{"formula": "amorphous phase of In-Ga-Zn-O with 1:2:1 cation stoichiometry", "case": "O atom (neighbours Ga at 1.84 Å (which has 3 O), Zn at 1.91 Å (4 O), Zn at 1.92 Å (4 O); 3.19 Å from the defect) at an O vacancy (charge +1; the missing O was bonded to 1 In and 2 Ga; nearest metals Ga at 1.7 Å, In at 2.7 Å, Ga at 2.9 Å, Ga at 3.0 Å and Zn at 3.1 Å)", "xc": "r2SCAN meta-GGA", "remark": "a learned potential made the glass; this form is never the stable one in HSE06", "s contribution to the local spin moment in the PAW sphere [electrons]": 0.005, "p-electron spin moment of the atom within its PAW sphere [electrons]": 0.048}
{"formula": "amorphous phase of InGaZnO4 (3 K/ps quench)", "case": "In atom (with a share of the trapped electrons; neighbours O at 2.14, 2.31 and 2.35 Å; nearest metal Zn at 2.77 Å; 2.56 Å from the defect) at interstitial H (charge -1; as a hydroxyl; nearest metals Ga at 2.4 Å, In at 2.6 Å, Ga at 2.7 Å, Ga at 2.9 Å and Zn at 3.1 Å)", "xc": "LAK on r2SCAN geometries", "remark": "such values missed their lab check, which had only other elements; a learned potential made the glass; metals trap two of the electrons, and in HSE06 such forms are almost never as stable as charge +1", "quadrupole coupling constant C_Q of ¹¹⁵In [MHz]": -293, "quadrupole asymmetry parameter η": 0.61}
{"formula": "reaction Cu(Me-amd)* → Cu(CH3NC(CH3)NCH2)* + H* on Al-terminated θ-CuAl2(001)", "case": "Me-amd: N,N'-dimethylacetamidinate", "xc": "harmonic transition-state theory on optB88-vdW//rev-vdW-DF2", "remark": "the same calculation in rev-vdW-DF2 missed its lab check on barriers; the surface itself rearranges", "log10 k_f(200 °C) in s⁻¹": 6.0, "log10 k_f(300 °C) in s⁻¹": 6.9, "log10 k_f(400 °C) in s⁻¹": 7.5, "log₁₀(k_−1/s⁻¹), reverse step, per site with θ = 1 for each reacting adsorbate, T = 300 °C": 6.8, "common logarithm of the reaction probability per molecule striking the surface from the gas at 300 °C": 0.0}
{"formula": "SrTiO3 (perovskite, 4 f.u. cell, 1 Ba in place of Sr)", "case": "(001) film clamped to the lattice of SrVO3, space group Cmm2, pseudocubic axes a ≤ b, single domain at 0 K and fixed strain", "xc": "DFT (PBEsol)", "remark": "the same calculation in r2SCAN+rVV10 missed its lab check; for one orientation of the dopants; the cell is polar, so this may be a frozen ferroelectric's response; omits the quantum motion that keeps real SrTiO3 non-polar", "large-signal out-of-plane permittivity over ±1 MV/cm": 39.4, "induced out-of-plane polarisation at a field of 1 MV/cm, in the stiffer sense [μC cm⁻²]": 3.35, "capacitive energy density at 1 MV/cm (E ⊥ film plane, stiffer bias direction) [J/cm³]": 1.67}
{"formula": "4H-carborundum", "case": "V_C center, 4H polytype, charge +1, spin 1/2, on the quasi-cubic site of C, about Cs symmetry, nucleus: Si with 3 C at 1.86 to 1.90 Å, 3.24 Å from the atom with the most spin, mean of 2 alike", "xc": "PBEsol on HSE06 geometries", "local spin population from Voronoi analysis [electrons]": 0.133}
{"formula": "gas-phase reaction HfCl4 + Si(OCH3)(OSiH3)3 → Hf(CH3O)Cl3 + SiCl(OSiH3)3", "case": "second reactant: a molecular model of a methoxy group; surface modeled: silica", "xc": "ωB97M-V//ωB97X-D3(BJ)", "remark": "another of the model's groups binds in the highest saddle, which may lie too low", "quantum tunnelling correction factor at 100 °C from the Eckart model for the highest transition state": 1, "quantum tunnelling correction factor at 200 °C from the Eckart model for the highest transition state": 1, "quantum tunnelling correction factor at 300 °C from the Eckart model for the highest transition state": 1, "quantum tunnelling correction factor at 400 °C from the Eckart model for the highest transition state": 1}
{"formula": "gaseous MoCp(allyl)(CO)", "case": "name: (allyl)(carbonyl)(cyclopentadienyl)molybdenum", "xc": "B2GP-PLYP-D3(BJ)//ωB97X-D3(BJ)", "remark": "not checked against measurements", "first VDE of the corresponding monoanion [eV]": 1.79}
{"formula": "vacuum-separated ZrO2 (100) slab containing 6 cation layers and constructed from the monoclinic structure (space group P21/c)", "case": "surface loading of 1 H2O for every 28 Å² of each face", "xc": "HSE06 on r2SCAN+rVV10 geometries", "remark": "the same calculation in r2SCAN+rVV10 missed its lab check", "surface energy σ (mean of both faces, relative to the crystal and free H2O at 0 K) [J/m2]": 0.7, "E_ads per H2O on the clean slab (negative if exothermic) [eV]": -1.597}
{"formula": "MeSO3H adsorbed on bare Mo(110)", "case": "coverage 0.89 per nm², reacted: split into CH3SO (on Mo), O (on Mo) and OH (on Mo), 2 S-O bonds opened", "xc": "r2SCAN+rVV10", "remark": "this method missed its lab check; other products may be lower", "reactive chemisorption energy, gas-phase reference (negative = exothermic) [eV]": -6.60}
{"formula": "the aqueous cleavage of the Mo-O bond of MoO2(OH)-OMoO2OH (a cluster model of MoO3) by acid hydrolysis with H3O⁺", "case": "3 further explicit waters, etchant at 1 mol/L, hydrolysis", "xc": "r2SCAN-D4/SMD//B3LYP-D4", "remark": "this method missed its lab check; the change with temperature is unreliable; rough, as its top isn't a saddle; probably too high, as the hydronium must stay beside the bond; the metal has fewer neighbors than in many solids, so may react far more easily than its film; the metal may hold too few waters; ωB97M-V's barriers on metals are below measured ones; forms with a further bridge, which can be much lower, were left out", "log10 of the reaction rate per bond in 1/s from the Eyring equation at 80 °C with 1 M etchant": 3.9, "log10 of the reaction rate per bond in 1/s from the Eyring equation at 160 °C with 1 M etchant": 3.5}
{"formula": "NO adlayer on the Mo/N-terminated β-Mo2N(001) surface", "case": "supercell area of 1.08 nm²", "xc": "r2SCAN+rVV10//rev-vdW-DF2", "remark": "not checked against measurements; the surface itself rearranges", "integral adsorption energy per adsorbate at 13.9 nm⁻² (negative if bound) [eV]": -2.42, "integral adsorption energy per adsorbate at 14.8 nm⁻² (negative if bound) [eV]": -2.23, "integral adsorption energy per adsorbate at 16.7 nm⁻² (negative if bound) [eV]": -2.00}
{"formula": "iridium monosilicide (IrSi)", "sg": "Pnma", "case": "0.2 atomic percent excess silicon", "xc": "RPBE + dilute-defect thermodynamics", "remark": "the same calculation in r2SCAN missed its lab check on diffusion in compounds; the perfect crystal would probably distort at 0 K; a lower path may exist; the crystal distorts easily, so it may depend on the cell; may not be converged with the cell's size", "E_a,eff(Si_i, ∥a, 300 °C), formation plus migration [eV]": 2.47}
{"formula": "amorphous HfO2 with 6.7 OH per nm²", "case": "reaction [C5H7O2]* + Hf(NMe2)4 → NMe2* + [C5H7O2]Hf(NMe2)3* (Hf(NMe2)4 = tetrakis(dimethylamido)hafnium) at a full inhibitor layer of acetylacetone (enol) (bound by Hacac + OH* → C5H7O2* + H2O; 3.3 per nm²), 1.19 nm² cell, gas at 10 Pa", "xc": "transition-state theory on HSE06-D3(BJ)//r2SCAN+rVV10", "remark": "not checked against measurements; a product has no bond to the surface, and might desorb; from a constrained structure, not a true saddle; one patch of a glass that a learned potential made; with estimated vibrations", "base-10 logarithm of the reverse rate coefficient in s⁻¹ at 250 °C": -4.9}
{"formula": "B dopant on the Al sublattice at the (10-10)-plane 180° domain wall in wurtzite AlN", "case": "zigzag IDB*, defect charge 0 e, 1 defect/93 Å² of domain wall, wall constrained to stay flat while moving", "xc": "HSE06 on r2SCAN+rVV10 geometries", "remark": "not checked against measurements", "migration barrier for the domain-wall step through the defect, easier direction [eV]": 2.822, "E_a for the wall step through the defect, harder direction [eV]": 2.887, "maximum cumulative energy rise as the domain wall passes the defect, easier direction [eV]": 3.231, "highest overall energy barrier for domain-wall motion past the defect in the harder direction [eV]": 3.232, "energy barrier for moving the defect-free domain wall over the same wall area [eV]": 3.071}
{"formula": "wurtzite GaN with 8.33% Sr and 8.33% Si on the cation sublattice", "case": "stress-free, Ga40Sr4Si4N48 SQS supercell, one configuration", "xc": "DFT (PBEsol)", "remark": "the same calculation in HSE06 missed its lab check", "calculated band gap E_g (counting any defect levels) [eV]": 1.3}
{"formula": "α-cristobalite SiO2(101) surface with a single-silanol density of 4.9 nm⁻²", "case": "reaction B-O-H* + HfCl4 → B-O-HfCl3* + HCl (next cycle's ligand exchange; following O-H* + BCl3 → O-BCl2* + HCl and then O-BCl2* + H2O → O-BCl(OH)* + HCl and then O-BCl(OH)* + H2O → O-B(OH)2* + HCl; the grafted B is bonded to one O of the surface), 1.63 nm² supercell", "xc": "r2SCAN+rVV10", "TS distance between the H and Cl atoms that become bonded [Å]": 1.42, "TS distance between the Hf and O atoms that become bonded [Å]": 2.08, "R(O-H) in the transition-state geometry, bond broken [Å]": 1.44, "R(Hf-Cl) in the transition-state geometry, bond broken [Å]": 2.71, "lower bound on the imaginary frequency of the transition state [1/cm]": 388}
{"formula": "anatase polymorph of TiO2 with 2 O-site vacancies and substitution of 4 Ti by In per 8 formula units", "case": "relaxed to zero stress, lowest-energy configuration sampled", "xc": "r2SCAN+rVV10", "remark": "this method missed its lab check; the rutile cell is probably only metastable; the anatase cell is partly reconstructed; these methods wrongly put other TiO2 phases below rutile", "energy relative to rutile [meV per formula unit]": -277.1}
{"formula": "a-Si3N4 with 4.3 NH2/nm² and 4.3 NH/nm²", "case": "Cl atom (bonded to Cl; accepting an H bond from N) of intact adsorbed Cl2, coverage 0.86 × 10¹⁴ cm⁻²", "xc": "r2SCAN ΔSCF on r2SCAN+rVV10 geometries", "remark": "its lab check passed, but had no case like this; one small patch, and a learned potential made the glass; the surface is metastable, as it has a lower form; less sure, as electrons probably drifted into a level that the hole pulls down", "Cl 2p3/2 XPS peak position on a binding-energy scale zeroed at the adsorbate-free surface's vacuum level and calibrated with one measured line [eV]": 202.07}
{"formula": "reaction SiO* → O* + Si* on Si-terminated hexagonal MoSi2(10-11)", "xc": "rev-vdW-DF2", "remark": "this method missed its lab check", "activation energy from the adsorbed reactant [eV]": 0.46, "transition-state energy relative to the gas-phase reactant [eV]": -2.24}
{"formula": "wurtzite AlN with 8.33% Mg and 8.33% Ti on the cation sublattice", "case": "σ = 0, monodomain, single SQS configuration, Al40Mg4Ti4N48", "xc": "r2SCAN meta-GGA", "remark": "the same calculation in r2SCAN+rVV10 missed its lab check", "piezoelectric charge constant d33 [pm/V]": 7.7, "piezoelectric charge constant d31 [pm/V]": -2.9, "piezoelectric charge constant d15 [pm/V]": -2.2, "d33,f piezo coefficient of a clamped thin film (c-axis direction) [pm/V]": 5.67}
{"formula": "GaN (space group P63mc) doped with 2.7×10²¹ cm⁻³ Mg (6.25% of the Ga sublattice)", "case": "periodically doped with neutral impurities, r2SCAN cell parameters from before doping, excluding SOC", "xc": "LAK on r2SCAN geometries", "remark": "not checked against measurements", "no. of itinerant holes per dopant atom": 1}
{"formula": "the reaction dmpd* → CH3C(CH)CHC(CH2)CH3* + H* on Ru(10-15)", "case": "dmpd: 2,4-dimethylpentadienyl", "xc": "harmonic transition-state theory on RPBE//rev-vdW-DF2", "log10 k_f(200 °C) in s⁻¹": 6.6, "log10 k_f(300 °C) in s⁻¹": 7.8, "log10 k_f(400 °C) in s⁻¹": 8.7, "log₁₀(k_−1/s⁻¹), reverse step, per site with θ = 1 for each reacting adsorbate, T = 300 °C": 11.3}
{"formula": "GaAs", "sg": "F-43m", "case": "Te on As's site at the As core of the 30° Shockley partial, Burgers vector 1/6⟨112⟩, line along ⟨110⟩, glide plane (111), core structure: glide set, with its core atoms paired along the line, one defect per 16.0 Å of line", "xc": "r2SCAN meta-GGA", "remark": "this method missed its lab check in Si; the core shifts or is rebuilt, so it depends on the defects' spacing; includes the potential of a charged line, which depends on the cell", "defect–dislocation binding energy at E_F = E_V + 0.1 eV, positive for attraction [eV]": 0.05, "defect–dislocation binding energy at E_F = E_V + 0.65 eV, positive for attraction [eV]": 0.84}
{"formula": "Ge(100)-(2×1):Cl with one Cl per dimer atom", "case": "etch step (*Ge)2(*GeCl)GeCl + H2O(g) + H2O(g) → (*Ge)2(*GeCl)Ge(OH) + HCl(g) + H2O(g) (H2O replacing Cl, with a second H2O as the proton's relay), cell area 1.28 nm²", "xc": "HSE06-D3(BJ)//r2SCAN+rVV10", "remark": "not checked against measurements", "coadsorption energy E_coads of both reactant molecules (negative = bound) [eV]": -0.92, "E_rxn (non-interacting products minus non-interacting reactants) [eV]": 0.63, "relative energy of the adsorbed product state (separated reactants = 0) [eV]": -0.13, "desorption energy E_des of both gas-phase products [eV]": 0.77}